DFT-LDA run on Cu2MoBr6 (R-3), +1.2% biaxial strain in the (0001) plane finished: magnetic moment = 0.22 μB/atom